Simulation summary

Formula	System	Theory	Remark	Result
amorphous In-Ga-Zn oxide (In:Ga:Zn = 1:4:1)	O atom (bonded to 1 In, 1 Ga and 1 Zn; 3.33 Å from the defect) at an O vacancy holding one H (charge -1; as H on metal; the missing O was bonded to 1 In, 1 Ga and 1 Zn; nearest metals Zn at 2.2 Å, Ga at 2.2 Å, In at 2.5 Å, Ga at 2.8 Å and Zn at 3.1 Å)	HSE06 on r2SCAN geometries	such values missed their lab check; a learned potential made the glass; it may ionize in a larger cell; metals trap two of the electrons, and in HSE06 such forms are almost never as stable as charge +1	¹⁷O quadrupole coupling C_Q (eQV_zz/h) 4.27 MHz
Sn_6 cluster on the clean GaAs(110) surface	lowest-energy isomer identified, without surface reaction	PBEsol	the same calculation in r2SCAN+rVV10 missed its lab check; the program warned about an electronic state; the flat form isn't level	average binding energy per atom of the supported cluster, free-atom reference (positive = bound) 3.34 eV
Hf<sub>0.5</sub>Zr<sub>0.5</sub>O<sub>2</sub>:Ti (12.5 cat%) in the monoclinic P21/c phase	epitaxially strained to the (111) plane of the polar phase at +2% biaxial strain, in its own lowest-energy orientation, single Hf<sub>14</sub>Zr<sub>14</sub>Ti<sub>4</sub>O<sub>64</sub> SQS	PBEsol	not checked against measurements	average clamped static dielectric constant 23.7; out-of-plane static permittivity at fixed strain, long axis about 55° and twofold axis about 55° from the film normal, with the normal inside the obtuse monoclinic angle 25.1; one third of the trace of the optical dielectric tensor 5.59; smallest principal value of ε<sub>r</sub>^S (static) 18.3; intermediate principal value of the clamped static dielectric tensor 26.3; largest eigenvalue of the static dielectric tensor at fixed strain 26.7
aqueous cleavage of the B-O bond of B(OH)F-OSi(OH)3 (a cluster model of borosilicate glass) by HO2⁻ (keeping its O-O bond)	3 extra explicit H2O, [etchant] = 1 M, associative alternative to the lowest pathway found	LC-ωPBE-D3(BJ)/SMD//B3LYP-D4	this method missed its lab check	ΔG‡(25 °C, largest rise from reactants or any earlier minimum) 88.4 kJ/mol